First-principles data

r2SCAN meta-GGA gives neutral Nb_{Co} in NbCoAl5 (P4/mmm, tetragonal) (calculated in a cell of 28 atoms) an electronic density of states near the Fermi level (within about 0.4 eV) of 0.485 states/eV per atom.
r2SCAN meta-GGA gives Sr_{K} in ordered K0.5Na0.5TaO3 (Fm-3m, cubic) (1 of 4 replaced) a lattice constant a of 7.945 Å, an average nearest-neighbor distance at the 12-coordinate dopant site of 2.761 Å and a change in average atomic volume of 0.335 %.
MACE-MPA-0 (machine-learned potential) gives VCu2 (10-10) (P6/mmm, hexagonal) (d_slab = 10.7 Å) a surface energy of 1.61 J/m^2.
r2SCAN meta-GGA predicts that SrCuNiF6 (100) (C2, monoclinic) (d_slab = 5.4 Å) has a VBM depth below vacuum of 6.82 eV.
HSEsol predicts that Ca2ZrO4 (010) (Pbam, orthorhombic) (d_slab = 19.6 Å) has a VBM depth below vacuum of 5.83 eV.
HSE06 hybrid DFT predicts that Rh_{Mg} in magnesium metasilicate ilmenite (1 of 14 replaced) has a computed HOMO-LUMO gap of 2.212 eV and a total spin magnetic moment of the cell of 1 μ_B.
v2-sregTM predicts that Ca2Pd2Bi (P4/mbm, tetragonal) has a computed Eg of 0.00 eV.
HISS predicts that CaCu2Sb2O4Se2 (C2/m) has an electronic density of states near the Fermi level (within about 0.4 eV) of 0.239 states/eV per atom.
HSE06 hybrid DFT predicts that MnPt2Zn8 (001) (Immm, orthorhombic) (d_slab = 10.5 Å) (remark: not the ground state) has a computed Eg of 0.00 eV.
r2SCAN+rVV10 gives a sheet of CrSeI (P21/m) (2 layers) a computed Eg of 1.09 eV.
DFT (PBEsol) gives Ti4CoZn3 (110) (P4/mmm, tetragonal) (d_slab = 10.7 Å) a vacuum work function of 4.28 eV.
DFT (PBEsol) predicts that Fe_{Co} in BaCo2P4 (I4/mmm, tetragonal) (1 of 8 replaced) has an electronic density of states near the Fermi level (within about 0.4 eV) of 0.595 states/eV per atom.
PBEsol+D3(BJ) gives a neutral Ga vacancy (site 1 of 5) in Ga7AlP8 (Pm) (32-atom cell) (remark: doubtful: the moment doesn't fit the electron count, so bands are partly filled on this k-mesh) a total spin magnetic moment of the cell of 1.492 μ_B and a largest local magnetic moment (spin contribution) of 0.398 μ_B.
rMS-RPBEl gives Ag_{Si} in wadsleyite (magnesium orthosilicate) (1 of 8 replaced) (remark: doubtful: it includes the strain energy of another functional's geometry) an energy of substitution of 11.06 eV.
PET-OMAD-S (machine-learned potential) predicts that LiCuAg2Cl4 (I-42m) has a ΔEf of -0.76 eV atom⁻¹.
HSE06 hybrid DFT predicts that SrMg2Y (P4/mmm, tetragonal) has an electronic density of states near the Fermi level (within about 0.2 eV) of 0.810 states/eV per atom and a mean magnitude of the group velocity on the Fermi surface of 3.766 10⁵ m/s.
EAM (force field) predicts that Co2AgCu (R3m) has a frequency of the lowest Γ-point optical mode (negative values denote imaginary frequencies) of 59.91 cm⁻¹.
rMS-RPBEl predicts that ZrFe4SiGe (Cmmm, orthorhombic) has an electronic density of states near the Fermi level (within about 0.4 eV) of 0.707 states/eV per atom, a spin polarization near the Fermi level of -7.89 % and a largest local magnetic moment (spin contribution) of 1.184 μ_B.
r2SCAN meta-GGA gives Co_{W} in hP12-tungsten diboride (P63/mmc, hexagonal) (1 of 16 replaced) an electronic density of states near the Fermi level (within about 0.4 eV) of 0.279 states/eV per atom.
r2SCAN+SOC gives neptunium (100) (P4/nmm, tetragonal) (d_slab = 11.4 Å) an electronic density of states near the Fermi level (within about 0.2 eV) of 2.657 states/eV per atom.
DFT (PBEsol) gives a thin (0001)-oriented layer of Ba2NiF6 (approximately 9 Å thick, indexed in the ordered unit cell, with Sr on the outermost Ba sites) a VBM depth below vacuum of 4.49 eV.
r2SCAN meta-GGA predicts that a neutral Ir vacancy in IrCu7 (Fm-3m) (32-atom cell) has an electronic density of states near the Fermi level (within about 0.4 eV) of 0.456 states/eV per atom.
optPBE-vdW predicts that the (110) surface of MnFeAl2 (Fm-3m) (6.1 Å film) has a surface energy of 1.88 J/m^2.
MACE-MPA-0 (machine-learned potential) predicts that V5Cu (Cmmm) (remark: without LO-TO splitting) has an ω_max(Γ) of 229 cm⁻¹.
optB86b-vdW gives neutral V_{Zr} (next to 6 N) in Zr8Ge2C3N3 (P-3m1, trigonal) (calculated in a cell of 48 atoms) an electronic density of states near the Fermi level (within about 0.4 eV) of 0.295 states/eV per atom.
rVV10 predicts that Al_{Ge} (site 1 of 3) in CaGe3S4 (Pm, monoclinic) (Al doping level: 16.7%) has a computed HOMO-LUMO gap of 0.000 eV.
SG4 gives InAl2AsSb2 (010) (Imm2, orthorhombic) (d_slab = 12.9 Å) (remark: doubtful: it includes the strain energy of another functional's geometry) a surface energy of 0.61 J/m^2.
r2SCAN meta-GGA predicts that In substituting for Si (site 4 of 4) in Sn2GeSi2 (Imm2) (12.5% In) has an electronic density of states near the Fermi level (within about 0.4 eV) of 0.135 states/eV per atom.
DFT (PBEsol) gives ordered Ta1.5Nb0.5CN (11-20) (P-6m2, hexagonal) (d_slab = 7.4 Å) a surface energy of 3.08 J/m^2.
HSE06 hybrid DFT predicts that a neutral Nb-on-Hg antisite in Hg2NbF6 (P-31m) (27-atom cell, from the pure elements) (remark: doubtful: it includes the strain energy of another functional's geometry) has an E_f of 3.01 eV.
DFT (PBEsol) gives Mn_{Fe} in FeNi5P (P4/mmm, tetragonal) (1 of 4 replaced) an energy of substitution of -0.21 eV.
v2-sregTM predicts that Sc2Zr2Ag (110) (I4/mmm, tetragonal) (d_slab = 4.5 Å) has a vacuum work function of 3.59 eV.